At the rMS-RPBEl level, AlMg₄Pd (space group I422) shows a volume of 20.1 Å³ per atom.
At the r2SCAN meta-GGA level, Hf2Mo (space group Cmcm) (-1% uniaxial strain along [010]) shows a longest Mo–neighbour distance in the first coordination sphere of 2.998 Å.
At the HSE06 hybrid DFT level, ScPt2Ga (space group P63/mmc) shows a theoretical energy band gap of 0.00 eV.
At the DFT (PBEsol) level, MgCN2 (space group P63/mmc) (at 3 GPa) shows a volume of 10.5 Å³ per atom.
According to optPBE-vdW, Cd₂HgSe₃ (space group Cc) (+1.5% (001) biaxial strain) (remark: without LO-TO splitting) has a highest optical phonon frequency at Γ of 172 cm^-1.
At the r2SCAN meta-GGA level, Be₄CdTe₅ (space group I4̄m2) (under uniaxial strain of +1.6% in the [001] direction) shows a frequency of the lowest Γ-point optical mode (negative values denote imaginary frequencies) of 40.99 cm^-1.
According to MACE-MPA-0 (machine-learned potential), AgPd₂Sr₂ (space group Immm) (applied [010]–[100] shear of +1.5%) (remark: without LO-TO splitting) has a highest optical phonon frequency at Γ of 146 cm^-1.
According to HSE06+D3(BJ), H₂HfTe (space group R3̄m) has a volume of 13.6 Å³ per atom.
According to DFT (PBEsol), B₂CaO₆Ti (space group R3̄c) (in the CaB₂HfO₆ lattice) has a frequency of the lowest Γ-point optical mode (negative values denote imaginary frequencies) of 51.21 cm^-1.
At the DFT (PBEsol) level, AlGaIn₂S₄ (space group I4̄) shows an effective mass of electrons of 0.34 m0.
According to HSE06 hybrid DFT, SeSnTe (space group P6₃mc) (in the TiSeTe lattice) has a theoretical energy band gap of 0.00 eV.
At the DFT-LDA level, InAl2PSb2 (space group P3m1) shows a volume of 27.3 Å³ per atom.
At the DFT (PBEsol) level, GeMgN₂ (space group P3m1) (remark: without LO-TO splitting) shows a highest optical phonon frequency at Γ of 822 cm^-1.
At the HSE06 hybrid DFT level, AsLa₂P₄Sc₃ (space group Imm2) (+2.4% (010) biaxial strain) shows a volume of 23.6 Å³ per atom.
At the r2SCAN meta-GGA level, Ag2RhCu (space group P4mm) (on the lattice of Ir2RhCu) shows an electron-phonon resistivity at 300 K of 11.7 μΩ·cm.
According to SevenNet-0 (machine-learned potential), ordered VMo₀.₇₅W₀.₂₅ (space group Fmmm) (remark: doubtful: it relaxed to a cell whose proportions differ from the given one's by over 8%) has a volume of 14.7 Å³ per atom.